DFT results

| Formula | Symmetry | Theory | Volume [Å³/atom] |
|---|---|---|---|
| CrMn5RhIr5Pd | P4/mmm | DFT-r2SCAN | 13.8 |